Relaxed structures from a DFT study of an Al vacancy near the interface of pseudomorphic Al0.5Ga0.5N on GaN(0001)

They can include metastable forms and reference structures, such as a clean host or a free molecule. Learned potentials proposed many of the starting structures, and made any amorphous part.

A periodic cell (Al39Ga120N160, charge +2, net moment 1 μB), relaxed in HSE06:
319
Lattice="12.7344 0 0 0 11.0283 0 0 0 25.6158" pbc="T T T"
N 0.026 1.823 0.707
N 3.197 1.822 0.657
N 6.385 1.825 0.725
N 9.569 1.825 0.685
N 1.614 4.574 0.65
N 4.784 4.577 0.701
N 7.974 4.581 0.684
N 11.164 4.583 0.724
N 0.016 7.337 0.681
N 3.198 7.338 0.725
N 6.378 7.335 0.685
N 9.569 7.342 0.729
N 1.609 10.104 0.713
N 4.788 10.095 0.684
N 7.977 10.098 0.734
N 11.157 10.097 0.685
Ga 4.784 0.904 1.338
Ga 11.158 0.906 1.341
Ga 0.027 3.665 1.342
Ga 3.193 3.656 1.333
Ga 6.383 3.668 1.347
Ga 9.562 3.662 1.344
Ga 1.602 6.409 1.334
Ga 4.793 6.417 1.349
Ga 7.969 6.418 1.344
Ga 0.012 9.175 1.34
Ga 6.377 9.172 1.345
Ga 1.616 0.911 1.353
Ga 7.981 0.911 1.358
Ga 11.163 6.424 1.356
Ga 3.202 9.18 1.352
Ga 9.572 9.181 1.361
N 1.604 0.913 3.301
N 4.78 0.911 3.293
N 7.97 0.914 3.307
N 11.154 0.912 3.296
N 0.014 3.667 3.295
N 3.19 3.664 3.289
N 6.375 3.67 3.299
N 9.559 3.667 3.298
N 1.598 6.419 3.291
N 4.784 6.423 3.3
N 7.966 6.425 3.297
N 11.154 6.426 3.305
N 0.009 9.182 3.295
N 3.192 9.183 3.302
N 6.373 9.181 3.299
N 9.563 9.184 3.309
Ga 0.01 1.831 3.935
Ga 3.193 1.831 3.939
Ga 6.373 1.831 3.933
Ga 9.562 1.831 3.938
Ga 1.602 4.585 3.937
Ga 4.781 4.585 3.933
Ga 7.967 4.588 3.935
Ga 11.153 4.586 3.932
Ga 0.011 7.345 3.936
Ga 3.19 7.343 3.93
Ga 6.375 7.344 3.936
Ga 9.558 7.344 3.936
Ga 1.6 10.102 3.936
Ga 4.783 10.103 3.938
Ga 7.966 10.102 3.935
Ga 11.154 10.103 3.94
N 0.004 1.835 5.895
N 3.184 1.835 5.897
N 6.367 1.835 5.891
N 9.555 1.835 5.896
N 1.594 4.59 5.895
N 4.775 4.591 5.891
N 7.96 4.592 5.891
N 11.147 4.591 5.892
N 6.368 7.349 5.892
N 9.552 7.349 5.893
N 0.003 7.352 5.893
N 3.185 7.351 5.89
N 1.594 10.109 5.896
N 4.776 10.108 5.896
N 7.96 10.106 5.892
N 11.147 10.108 5.898
Ga 1.593 0.917 6.531
Ga 4.776 0.918 6.528
Ga 7.959 0.916 6.522
Ga 11.145 0.918 6.529
Ga 0.001 3.672 6.527
Ga 3.186 3.672 6.528
Ga 6.368 3.674 6.522
Ga 9.551 3.674 6.521
Ga 1.594 6.431 6.52
Ga 4.776 6.431 6.521
Ga 7.96 6.431 6.523
Ga 11.144 6.431 6.521
Ga 0.004 9.189 6.528
Ga 3.183 9.188 6.527
Ga 6.368 9.188 6.523
Ga 9.551 9.188 6.523
N 1.586 0.921 8.501
N 4.766 0.924 8.492
N 7.952 0.921 8.485
N 11.139 0.924 8.494
N 3.179 3.675 8.492
N 6.362 3.678 8.483
N 9.543 3.679 8.482
N 12.728 3.674 8.494
N 1.588 6.436 8.48
N 4.771 6.436 8.484
N 7.953 6.436 8.483
N 11.136 6.436 8.483
N -0.001 9.196 8.493
N 3.175 9.195 8.494
N 6.362 9.194 8.483
N 9.543 9.193 8.486
Ga 3.177 1.84 9.124
Ga 6.361 1.842 9.111
Ga 9.541 1.843 9.108
Ga 12.729 1.838 9.126
Ga 1.588 4.601 9.105
Ga 4.773 4.598 9.11
Ga 7.953 4.599 9.11
Ga 11.131 4.599 9.108
Ga 3.178 7.353 9.11
Ga 6.364 7.357 9.11
Ga 9.542 7.354 9.111
Ga 12.729 7.353 9.105
Ga 1.586 10.114 9.127
Ga 4.774 10.112 9.11
Ga 7.95 10.113 9.115
Ga 11.134 10.111 9.108
N 3.167 1.843 11.108
N 6.352 1.845 11.076
N 9.533 1.848 11.074
N 12.725 1.839 11.115
N 1.583 4.609 11.067
N 4.768 4.602 11.074
N 7.947 4.603 11.074
N 11.122 4.603 11.073
N 3.172 7.358 11.075
N 6.36 7.365 11.073
N 9.534 7.359 11.077
N 12.723 7.359 11.068
N 1.58 10.123 11.117
N 4.77 10.119 11.074
N 7.942 10.119 11.083
N 11.127 10.116 11.073
Ga 1.583 0.93 11.729
Ga 4.773 0.922 11.705
Ga 7.94 0.929 11.704
Ga 11.109 0.92 11.695
Ga 3.174 3.7 11.697
Ga 6.358 3.682 11.702
Ga 9.531 3.684 11.707
Ga 12.721 3.702 11.68
Ga 1.579 6.445 11.702
Ga 4.771 6.443 11.693
Ga 7.943 6.439 11.707
Ga 11.127 6.444 11.691
Ga 3.19 9.192 11.692
Ga 6.354 9.197 11.715
Ga 9.532 9.197 11.696
Ga 12.707 9.189 11.694
N 0.005 3.729 13.642
N 4.739 0.913 13.68
N 7.956 0.95 13.672
N 11.065 0.909 13.676
N 3.144 3.696 13.664
N 6.383 3.694 13.665
N 9.5 3.669 13.684
N 1.547 6.436 13.674
N 7.911 6.427 13.682
N 4.799 6.467 13.651
N 11.15 6.467 13.653
N 3.22 9.21 13.662
N 6.316 9.193 13.694
N 9.558 9.221 13.659
N 12.673 9.174 13.674
N 1.602 0.953 13.827
Al 3.239 1.907 14.223
Ga 12.63 1.902 14.202
Al 1.577 4.618 14.247
Ga 1.579 10.03 14.212
Ga 6.345 1.85 14.3
Al 9.504 1.853 14.26
Ga 4.776 4.621 14.273
Al 7.936 4.607 14.259
Ga 11.111 4.622 14.262
Ga 3.182 7.347 14.268
Al 6.353 7.369 14.257
Ga 9.529 7.367 14.266
Al 12.711 7.35 14.251
Al 4.766 10.133 14.28
Ga 7.941 10.124 14.277
Al 11.111 10.115 14.251
Al 1.571 0.947 16.12
N 3.149 1.877 16.141
N 1.527 4.598 16.133
N 9.477 1.831 16.167
N 12.714 1.879 16.215
N 4.803 4.635 16.216
N 7.906 4.587 16.16
N 11.146 4.629 16.227
N 3.199 7.381 16.23
N 6.324 7.362 16.155
N 9.561 7.388 16.229
N 12.684 7.356 16.153
N 1.607 10.128 16.227
N 4.718 10.138 16.201
N 7.969 10.145 16.243
N 11.094 10.107 16.158
N 6.328 1.852 16.29
Al 7.915 0.933 16.809
Ga 11.092 0.925 16.768
Al 6.346 3.697 16.802
Ga 9.517 3.69 16.792
Al 12.724 3.711 16.76
Ga 1.567 6.438 16.792
Al 4.778 6.449 16.791
Ga 7.932 6.444 16.792
Al 11.125 6.456 16.776
Al 3.183 9.196 16.783
Ga 6.345 9.203 16.804
Al 9.533 9.207 16.793
Ga 12.702 9.198 16.776
Ga 4.669 0.956 16.876
Ga 3.156 3.73 16.856
N 11.078 0.917 18.744
N 7.925 0.953 18.71
N 0.014 3.73 18.664
N 6.398 3.708 18.697
N 3.146 3.906 18.708
N 4.847 6.501 18.68
N 11.156 6.482 18.677
N 3.231 9.185 18.683
N 9.583 9.236 18.692
N 9.509 3.668 18.759
N 7.93 6.43 18.756
N 1.518 6.469 18.754
N 6.334 9.199 18.768
N 12.702 9.211 18.751
N 4.586 0.92 18.983
Al 9.47 1.853 19.33
Al 1.607 4.623 19.303
Ga 4.766 4.62 19.296
Al 7.942 4.61 19.331
Ga 11.105 4.657 19.325
Ga 3.209 7.282 19.319
Al 12.699 7.343 19.33
Al 6.377 7.364 19.334
Ga 9.541 7.379 19.333
Ga 7.959 10.128 19.348
Al 11.123 10.119 19.342
Ga 6.337 1.903 19.395
Ga 12.431 2.051 19.416
Ga 1.639 9.809 19.43
Al 4.767 10.042 19.39
N 3.311 1.21 19.607
N 3.291 1.607 20.972
N 0.073 1.837 21.248
N 9.546 1.809 21.216
N 1.569 4.554 21.2
N 7.947 4.566 21.221
N 6.358 7.314 21.224
N 12.706 7.322 21.218
N 11.123 10.081 21.222
N 6.445 1.85 21.327
N 4.845 4.601 21.27
N 11.193 4.6 21.278
N 3.228 7.343 21.28
N 9.597 7.363 21.29
N 4.776 10.025 21.257
N 1.636 10.075 21.291
N 8.009 10.119 21.302
Ga 3.219 3.663 21.731
Al 1.638 0.874 21.795
Ga 4.877 0.84 21.887
Al 8.002 0.908 21.886
Ga 11.133 0.884 21.888
Al 0.034 3.693 21.873
Al 6.4 3.679 21.878
Ga 9.555 3.665 21.872
Ga 1.597 6.411 21.861
Al 4.806 6.417 21.863
Ga 7.969 6.413 21.873
Al 11.155 6.426 21.872
Al 3.233 9.143 21.903
Ga 6.401 9.143 21.892
Al 9.566 9.178 21.876
Ga 12.706 9.152 21.896
N 1.668 0.927 23.681
N 3.171 3.603 23.717
N 0.051 3.675 23.744
N 4.768 0.876 23.811
N 8.024 0.924 23.769
N 11.139 0.887 23.818
N 9.538 3.643 23.819
N 6.427 3.683 23.762
N 1.576 6.391 23.809
N 4.827 6.435 23.752
N 7.946 6.4 23.823
N 11.196 6.438 23.757
N 3.237 9.187 23.771
N 6.359 9.151 23.835
N 9.609 9.198 23.762
N 12.72 9.157 23.826
Ga 0.041 1.825 24.381
Al 3.208 1.816 24.381
Ga 6.403 1.832 24.401
Al 9.57 1.827 24.414
Al 1.618 4.562 24.368
Ga 4.793 4.571 24.367
Al 7.976 4.582 24.409
Ga 11.166 4.585 24.399
Al 0.016 7.327 24.408
Ga 3.207 7.326 24.402
Al 6.381 7.327 24.411
Ga 9.574 7.341 24.402
Ga 1.621 10.101 24.389
Al 4.796 10.082 24.414
Ga 7.988 10.097 24.41
Al 11.155 10.091 24.416

A periodic cell (Al39Ga120N160, charge +2, net moment 1 μB), relaxed in HSE06:
319
Lattice="12.7344 0 0 0 11.0283 0 0 0 25.6158" pbc="T T T"
N 3.167 1.823 0.655
N 6.345 1.823 0.708
N 9.529 1.826 0.685
N 12.722 1.825 0.72
N 1.584 4.575 0.656
N 4.754 4.577 0.696
N 7.938 4.582 0.68
N 11.128 4.583 0.728
N 3.171 7.339 0.725
N 6.347 7.338 0.681
N 9.536 7.342 0.73
N 12.719 7.335 0.685
N 1.578 10.098 0.725
N 4.757 10.103 0.667
N 7.944 10.099 0.73
N 11.124 10.096 0.69
Ga 4.751 0.906 1.34
Ga 11.121 0.905 1.344
Ga 3.163 3.657 1.334
Ga 6.351 3.666 1.343
Ga 9.529 3.663 1.345
Ga 12.729 3.668 1.346
Ga 1.574 6.411 1.336
Ga 4.764 6.417 1.348
Ga 7.937 6.418 1.344
Ga 6.343 9.176 1.341
Ga 12.714 9.173 1.345
Ga 1.583 0.911 1.351
Ga 7.944 0.912 1.355
Ga 11.132 6.424 1.359
Ga 3.175 9.181 1.351
Ga 9.54 9.181 1.362
N 1.585 0.913 3.3
N 4.761 0.911 3.292
N 7.947 0.914 3.304
N 11.13 0.912 3.298
N 3.172 3.665 3.288
N 6.356 3.668 3.295
N 9.537 3.668 3.298
N 12.728 3.67 3.297
N 1.581 6.421 3.291
N 4.767 6.422 3.299
N 7.946 6.425 3.298
N 11.134 6.427 3.306
N 3.176 9.184 3.3
N 6.352 9.182 3.295
N 9.541 9.185 3.309
N 12.723 9.181 3.298
Ga 3.174 1.831 3.939
Ga 6.354 1.831 3.935
Ga 9.541 1.832 3.939
Ga 12.725 1.831 3.933
Ga 1.584 4.587 3.936
Ga 4.764 4.585 3.933
Ga 7.947 4.588 3.937
Ga 11.133 4.587 3.933
Ga 3.173 7.343 3.931
Ga 6.356 7.345 3.937
Ga 9.54 7.344 3.938
Ga 12.727 7.344 3.937
Ga 1.582 10.102 3.935
Ga 4.765 10.103 3.939
Ga 7.946 10.102 3.937
Ga 11.134 10.103 3.94
N 3.18 1.835 5.895
N 6.361 1.835 5.894
N 9.546 1.835 5.895
N 12.731 1.835 5.891
N 1.589 4.592 5.893
N 4.77 4.591 5.892
N 7.953 4.592 5.894
N 11.139 4.592 5.891
N 9.546 7.35 5.894
N 12.731 7.35 5.893
N 3.179 7.35 5.89
N 6.362 7.351 5.893
N 1.588 10.107 5.893
N 4.771 10.109 5.896
N 7.953 10.107 5.896
N 11.139 10.107 5.895
Ga 1.588 0.917 6.527
Ga 4.771 0.917 6.529
Ga 7.954 0.918 6.528
Ga 11.14 0.917 6.525
Ga 3.179 3.674 6.527
Ga 6.362 3.673 6.527
Ga 9.548 3.674 6.524
Ga 12.73 3.674 6.524
Ga 1.588 6.431 6.524
Ga 4.77 6.431 6.522
Ga 7.955 6.431 6.523
Ga 11.139 6.43 6.524
Ga 3.179 9.188 6.526
Ga 6.362 9.189 6.527
Ga 9.547 9.188 6.525
Ga 12.731 9.188 6.525
N 1.594 0.922 8.491
N 4.777 0.922 8.494
N 7.96 0.923 8.493
N 11.145 0.921 8.485
N 0 3.678 8.485
N 3.184 3.677 8.489
N 6.368 3.677 8.491
N 9.554 3.679 8.484
N 1.592 6.436 8.484
N 4.775 6.436 8.485
N 7.96 6.437 8.483
N 11.144 6.435 8.487
N 0.001 9.194 8.485
N 3.185 9.194 8.491
N 6.366 9.195 8.49
N 9.553 9.194 8.489
Ga 0 1.841 9.114
Ga 3.186 1.841 9.117
Ga 6.368 1.84 9.12
Ga 9.558 1.843 9.111
Ga 1.591 4.599 9.11
Ga 4.775 4.599 9.11
Ga 7.965 4.6 9.108
Ga 11.145 4.598 9.115
Ga 0.002 7.357 9.112
Ga 3.183 7.354 9.113
Ga 6.37 7.354 9.108
Ga 9.553 7.355 9.113
Ga 1.591 10.111 9.115
Ga 4.776 10.113 9.119
Ga 7.962 10.111 9.113
Ga 11.147 10.114 9.114
N 0.006 1.844 11.08
N 3.195 1.846 11.092
N 6.371 1.842 11.1
N 9.567 1.847 11.077
N 1.595 4.604 11.073
N 4.779 4.605 11.076
N 7.973 4.605 11.071
N 11.15 4.6 11.082
N 0.007 7.365 11.076
N 3.185 7.36 11.079
N 6.377 7.36 11.072
N 9.557 7.359 11.079
N 1.594 10.116 11.083
N 4.781 10.121 11.097
N 7.966 10.114 11.082
N 11.154 10.121 11.081
Ga 1.593 0.925 11.697
Ga 4.778 0.927 11.714
Ga 7.981 0.925 11.689
Ga 11.155 0.927 11.717
Ga 0.008 3.681 11.704
Ga 3.185 3.693 11.7
Ga 6.378 3.697 11.684
Ga 9.56 3.683 11.708
Ga 1.592 6.44 11.706
Ga 4.782 6.446 11.693
Ga 7.967 6.441 11.703
Ga 11.153 6.441 11.697
Ga 0.005 9.198 11.716
Ga 3.18 9.195 11.699
Ga 6.378 9.192 11.7
Ga 9.565 9.198 11.697
N 6.416 3.721 13.65
N 1.63 0.948 13.663
N 8.022 0.945 13.661
N 11.14 0.916 13.7
N 0.041 3.693 13.669
N 3.161 3.687 13.672
N 9.536 3.669 13.685
N 1.566 6.429 13.678
N 7.943 6.431 13.68
N 4.815 6.468 13.653
N 11.186 6.462 13.659
N 3.21 9.216 13.671
N 6.354 9.181 13.682
N 9.597 9.222 13.662
N 12.721 9.192 13.697
N 4.758 0.918 13.759
Al 3.152 1.888 14.228
Ga 6.434 1.882 14.206
Al 7.983 4.616 14.248
Al 6.38 7.356 14.249
Al 4.782 10.077 14.218
Ga 0.027 1.848 14.302
Al 9.584 1.853 14.26
Al 1.593 4.613 14.257
Ga 4.786 4.617 14.261
Ga 11.162 4.609 14.27
Al 0.008 7.366 14.257
Ga 3.187 7.352 14.266
Ga 9.57 7.367 14.264
Ga 1.6 10.134 14.293
Ga 7.981 10.116 14.262
Al 11.156 10.123 14.264
N 1.559 4.593 16.142
N 9.552 1.831 16.168
N 3.164 1.868 16.162
N 6.431 1.876 16.235
N 4.834 4.635 16.211
N 7.95 4.593 16.151
N 11.189 4.621 16.236
N 3.218 7.378 16.231
N 6.348 7.355 16.153
N 9.592 7.388 16.23
N 12.709 7.357 16.157
N 4.751 10.093 16.168
N 7.998 10.141 16.236
N 11.123 10.11 16.168
Ga 4.787 0.95 16.323
N 0.095 1.85 16.298
N 1.64 10.169 16.284
Al 8.003 0.929 16.773
Ga 11.175 0.925 16.808
Al 0.027 3.695 16.802
Al 6.387 3.721 16.764
Ga 9.564 3.689 16.792
Ga 1.578 6.433 16.794
Ga 7.969 6.448 16.778
Al 11.158 6.449 16.787
Al 4.792 6.451 16.788
Al 3.179 9.186 16.788
Ga 6.385 9.191 16.782
Al 9.573 9.206 16.791
Ga 12.731 9.199 16.8
Al 1.685 0.956 16.879
Ga 3.189 3.738 16.859
N 8.029 0.946 18.68
N 0.034 3.706 18.697
N 6.427 3.747 18.666
N 3.147 3.91 18.713
N 7.946 6.447 18.745
N 4.841 6.505 18.683
N 11.165 6.465 18.686
N 3.184 9.169 18.684
N 9.583 9.236 18.693
N 11.176 0.915 18.776
N 9.525 3.666 18.761
N 1.508 6.458 18.752
N 6.337 9.202 18.756
N 12.69 9.19 18.765
N 1.795 0.957 18.919
Al 9.623 1.852 19.33
Al 1.589 4.623 19.303
Ga 4.753 4.622 19.304
Ga 11.158 4.617 19.333
Al 7.994 4.653 19.322
Ga 3.162 7.273 19.318
Al 6.387 7.335 19.329
Ga 9.571 7.379 19.333
Al 12.701 7.361 19.335
Ga 7.979 10.119 19.35
Al 11.139 10.121 19.344
Ga 0.046 1.9 19.395
Ga 6.715 2.069 19.423
Al 4.721 9.765 19.437
Ga 1.583 10.033 19.386
N 3.051 1.227 19.587
N 3.015 1.609 20.957
N 9.482 1.809 21.213
N 1.512 4.564 21.204
N 7.903 4.563 21.208
N 6.321 7.322 21.216
N 12.669 7.313 21.225
N 4.719 10.042 21.231
N 11.083 10.081 21.231
N 6.359 1.839 21.256
N 12.715 1.847 21.326
N 4.79 4.59 21.269
N 11.147 4.603 21.291
N 3.196 7.344 21.28
N 9.563 7.363 21.291
N 1.579 10.059 21.319
N 7.97 10.117 21.295
Ga 3.131 3.666 21.733
Ga 4.715 0.874 21.801
Al 1.486 0.843 21.867
Al 7.959 0.894 21.887
Ga 11.09 0.897 21.887
Al 6.345 3.697 21.876
Ga 9.523 3.665 21.872
Al 12.708 3.676 21.879
Ga 1.552 6.411 21.866
Al 4.763 6.419 21.861
Ga 7.94 6.418 21.874
Al 11.124 6.421 21.875
Al 3.14 9.143 21.902
Ga 12.673 9.142 21.892
Ga 6.369 9.153 21.898
Al 9.542 9.178 21.879
N 1.606 0.917 23.734
N 4.706 0.887 23.745
N 3.125 3.604 23.717
N 6.385 3.677 23.747
N 4.792 6.432 23.747
N 7.967 0.927 23.758
N 11.081 0.884 23.829
N 9.495 3.643 23.818
N 0.008 3.683 23.76
N 1.541 6.394 23.814
N 7.906 6.399 23.819
N 11.156 6.439 23.762
N 3.198 9.187 23.768
N 6.314 9.155 23.826
N 9.563 9.198 23.764
N 12.674 9.152 23.835
Al 3.152 1.816 24.38
Ga 6.343 1.826 24.384
Al 9.524 1.827 24.414
Ga 12.715 1.831 24.395
Al 1.573 4.566 24.374
Ga 4.748 4.569 24.364
Al 7.937 4.579 24.407
Ga 11.126 4.587 24.403
Ga 3.171 7.327 24.402
Al 6.342 7.327 24.409
Ga 9.538 7.341 24.404
Al 12.711 7.328 24.412
Ga 1.573 10.089 24.404
Al 4.748 10.092 24.395
Ga 7.948 10.097 24.411
Al 11.115 10.091 24.418

A periodic cell (Al39Ga120N160, charge +1), relaxed in HSE06:
319
Lattice="12.7344 0 0 0 11.0283 0 0 0 25.6158" pbc="T T T"
N 0.001 1.84 0.735
N 3.181 1.837 0.682
N 6.369 1.84 0.734
N 9.548 1.837 0.688
N 1.589 4.595 0.69
N 4.777 4.597 0.735
N 7.957 4.594 0.688
N 11.143 4.597 0.733
N 3.185 7.353 0.734
N 6.365 7.351 0.688
N 9.552 7.354 0.731
N 12.731 7.351 0.689
N 1.593 10.11 0.735
N 4.773 10.107 0.689
N 7.96 10.111 0.732
N 11.14 10.108 0.688
Ga 4.769 0.916 1.345
Ga 11.135 0.915 1.347
Ga 3.178 3.673 1.345
Ga 9.545 3.673 1.347
Ga 1.585 6.431 1.348
Ga 7.954 6.431 1.345
Ga 6.363 9.187 1.347
Ga 12.727 9.187 1.347
Ga 1.597 0.923 1.358
Ga 7.964 0.921 1.36
Ga 0.003 3.68 1.361
Ga 6.373 3.68 1.361
Ga 4.781 6.437 1.361
Ga 11.146 6.437 1.359
Ga 3.188 9.193 1.361
Ga 9.555 9.193 1.359
N 1.593 0.92 3.309
N 4.772 0.918 3.3
N 7.96 0.92 3.31
N 11.14 0.918 3.302
N 0.001 3.677 3.311
N 3.181 3.675 3.301
N 6.368 3.677 3.31
N 9.548 3.675 3.302
N 1.589 6.432 3.303
N 4.776 6.434 3.311
N 7.956 6.432 3.301
N 11.143 6.435 3.31
N 3.185 9.191 3.311
N 6.364 9.189 3.302
N 9.552 9.191 3.309
N 12.732 9.189 3.302
Ga 3.184 1.839 3.943
Ga 6.365 1.837 3.939
Ga 9.551 1.839 3.943
Ga 12.733 1.838 3.939
Ga 1.592 4.596 3.943
Ga 4.773 4.594 3.939
Ga 7.959 4.596 3.942
Ga 11.141 4.595 3.939
Ga 0 7.353 3.943
Ga 3.182 7.352 3.94
Ga 6.368 7.353 3.943
Ga 9.549 7.352 3.939
Ga 1.59 10.109 3.939
Ga 4.776 10.11 3.942
Ga 7.957 10.109 3.939
Ga 11.143 10.11 3.943
N -0.001 1.838 5.896
N 3.183 1.838 5.898
N 6.366 1.838 5.896
N 9.55 1.838 5.897
N 1.592 4.595 5.898
N 4.774 4.595 5.896
N 7.958 4.595 5.897
N 11.142 4.595 5.896
N 0 7.353 5.898
N 3.183 7.352 5.896
N 6.367 7.353 5.897
N 9.55 7.352 5.895
N 1.591 10.11 5.896
N 4.775 10.11 5.897
N 7.958 10.109 5.896
N 11.142 10.11 5.898
Ga 1.591 0.919 6.529
Ga 4.775 0.919 6.529
Ga 7.957 0.919 6.528
Ga 11.142 0.919 6.529
Ga -0.001 3.676 6.529
Ga 3.183 3.676 6.529
Ga 6.366 3.676 6.529
Ga 9.55 3.676 6.528
Ga 1.591 6.433 6.529
Ga 4.774 6.433 6.528
Ga 7.959 6.434 6.528
Ga 11.141 6.433 6.528
Ga 0 9.191 6.529
Ga 3.182 9.191 6.529
Ga 6.367 9.191 6.529
Ga 9.549 9.19 6.528
N 1.591 0.919 8.489
N 4.774 0.919 8.487
N 7.957 0.919 8.488
N 11.142 0.919 8.486
N 3.183 3.676 8.487
N 6.366 3.676 8.489
N 9.55 3.676 8.484
N 12.733 3.676 8.489
N 1.591 6.433 8.485
N 4.774 6.433 8.488
N 7.958 6.434 8.485
N 11.141 6.433 8.487
N -0.001 9.191 8.486
N 3.182 9.191 8.489
N 6.366 9.19 8.486
N 9.549 9.19 8.487
Ga 3.184 1.839 9.116
Ga 6.365 1.837 9.117
Ga 9.551 1.839 9.113
Ga 12.732 1.837 9.118
Ga 1.592 4.596 9.115
Ga 4.773 4.595 9.117
Ga 7.96 4.596 9.114
Ga 11.14 4.595 9.116
Ga -0.001 7.353 9.114
Ga 3.181 7.351 9.116
Ga 6.368 7.353 9.114
Ga 9.549 7.352 9.117
Ga 1.589 10.109 9.118
Ga 4.776 10.11 9.115
Ga 7.957 10.108 9.117
Ga 11.142 10.11 9.114
N 3.185 1.839 11.078
N 6.364 1.836 11.08
N 9.552 1.84 11.072
N 12.731 1.836 11.081
N 1.594 4.597 11.075
N 4.771 4.594 11.081
N 7.961 4.597 11.072
N 11.138 4.595 11.077
N 3.18 7.35 11.077
N 0 7.353 11.072
N 6.369 7.353 11.073
N 9.547 7.351 11.079
N 1.588 10.108 11.081
N 4.777 10.111 11.075
N 7.956 10.107 11.078
N 11.143 10.11 11.072
Ga 1.592 0.92 11.701
Ga 4.773 0.917 11.71
Ga 7.961 0.919 11.697
Ga 11.137 0.917 11.707
Ga 3.18 3.676 11.71
Ga 6.37 3.678 11.696
Ga 9.547 3.675 11.71
Ga 12.733 3.679 11.695
Ga 1.588 6.434 11.708
Ga 4.777 6.436 11.697
Ga 7.956 6.432 11.71
Ga 11.142 6.434 11.7
Ga 3.185 9.189 11.695
Ga 6.366 9.188 11.709
Ga 9.551 9.191 11.7
Ga 12.728 9.188 11.708
N 1.622 0.937 13.667
N 4.745 0.902 13.688
N 7.991 0.936 13.655
N 11.109 0.9 13.678
N 0.026 3.697 13.652
N 3.153 3.659 13.688
N 6.401 3.696 13.653
N 9.52 3.659 13.681
N 1.56 6.418 13.68
N 7.929 6.416 13.681
N 4.806 6.454 13.656
N 11.171 6.451 13.658
N 3.214 9.204 13.653
N 6.339 9.172 13.68
N 9.58 9.208 13.659
N 12.7 9.172 13.679
Al 3.184 1.838 14.249
Al 1.583 4.599 14.247
Al 4.775 10.101 14.248
Ga 6.377 1.843 14.259
Al 9.549 1.839 14.254
Ga 12.726 1.845 14.255
Ga 4.785 4.601 14.259
Al 7.96 4.596 14.256
Ga 11.141 4.599 14.269
Ga 3.185 7.351 14.268
Al 6.368 7.351 14.255
Ga 9.552 7.355 14.27
Al 12.729 7.351 14.255
Ga 1.592 10.1 14.255
Ga 7.962 10.111 14.269
Al 11.139 10.109 14.256
N 1.55 4.579 16.147
N 4.741 10.081 16.147
N 3.153 1.821 16.179
N 9.518 1.822 16.155
N 0.021 1.862 16.217
N 6.402 1.861 16.221
N 4.812 4.614 16.222
N 7.929 4.578 16.157
N 11.169 4.614 16.233
N 6.337 7.332 16.155
N 12.698 7.334 16.155
N 3.211 7.364 16.235
N 9.579 7.372 16.233
N 1.622 10.115 16.218
N 7.986 10.128 16.234
N 11.11 10.093 16.158
Al 1.584 0.915 16.723
Ga 4.775 0.909 16.745
Ga 3.175 3.68 16.745
Al 7.967 0.923 16.787
Ga 11.13 0.916 16.791
Al 0 3.682 16.786
Al 6.377 3.682 16.784
Ga 9.542 3.671 16.794
Ga 1.576 6.431 16.79
Al 4.784 6.438 16.787
Ga 7.953 6.429 16.795
Al 11.143 6.437 16.791
Al 3.188 9.188 16.786
Ga 6.362 9.181 16.791
Al 9.555 9.194 16.793
Ga 12.721 9.183 16.791
N 1.373 0.793 18.608
N 5.014 0.743 18.673
N 8.011 0.937 18.688
N 0.024 3.701 18.692
N 6.41 3.701 18.69
N 3.15 3.973 18.674
N 4.82 6.471 18.689
N 11.17 6.452 18.691
N 3.217 9.202 18.693
N 9.586 9.211 18.692
N 11.097 0.903 18.758
N 9.519 3.657 18.76
N 1.543 6.44 18.758
N 7.934 6.411 18.76
N 6.356 9.152 18.758
N 12.689 9.164 18.758
Al 9.547 1.84 19.333
Al 7.967 4.598 19.332
Ga 11.133 4.608 19.334
Ga 3.189 7.344 19.334
Al 6.382 7.343 19.333
Ga 9.558 7.361 19.332
Al 12.707 7.354 19.333
Ga 7.974 10.113 19.332
Al 11.132 10.109 19.331
Ga 6.439 1.875 19.355
Ga 12.686 1.876 19.359
Al 1.514 4.644 19.357
Ga 4.845 4.637 19.355
Ga 1.596 10.047 19.358
Al 4.783 10.018 19.357
N 9.515 1.821 21.225
N 1.546 4.58 21.233
N 7.924 4.574 21.225
N 6.337 7.33 21.225
N 12.693 7.331 21.225
N 4.74 10.077 21.233
N 11.106 10.091 21.225
N 0.02 1.859 21.302
N 6.407 1.861 21.3
N 4.815 4.62 21.3
N 11.171 4.612 21.296
N 3.213 7.369 21.296
N 9.58 7.37 21.294
N 1.618 10.116 21.302
N 7.989 10.129 21.294
N 3.152 1.82 21.485
Al 1.539 0.889 21.891
Ga 4.817 0.884 21.879
Al 7.975 0.919 21.876
Ga 11.117 0.909 21.877
Ga 3.174 3.73 21.88
Al 6.38 3.683 21.885
Ga 9.54 3.671 21.873
Al 12.731 3.682 21.886
Ga 1.574 6.441 21.878
Al 4.786 6.448 21.877
Ga 7.953 6.426 21.872
Al 11.142 6.435 21.873
Al 3.187 9.188 21.885
Ga 6.371 9.175 21.877
Al 9.555 9.192 21.87
Ga 12.708 9.176 21.877
N 1.618 0.934 23.773
N 4.749 0.895 23.832
N 7.995 0.94 23.765
N 11.107 0.9 23.828
N 0.033 3.697 23.771
N 3.15 3.666 23.832
N 6.403 3.697 23.77
N 9.516 3.656 23.827
N 1.556 6.416 23.828
N 7.925 6.413 23.826
N 4.811 6.456 23.766
N 11.176 6.454 23.764
N 3.218 9.209 23.77
N 6.335 9.169 23.827
N 9.585 9.211 23.762
N 12.698 9.17 23.828
Al 3.18 1.836 24.403
Ga 6.38 1.844 24.408
Al 9.546 1.837 24.411
Ga 12.731 1.845 24.41
Al 1.582 4.598 24.415
Ga 4.787 4.603 24.408
Al 7.957 4.595 24.411
Ga 11.144 4.601 24.404
Al 6.366 7.349 24.411
Al 12.726 7.349 24.412
Ga 3.189 7.353 24.406
Ga 9.556 7.357 24.4
Ga 1.595 10.103 24.41
Al 4.774 10.1 24.415
Ga 7.966 10.112 24.402
Al 11.136 10.107 24.41
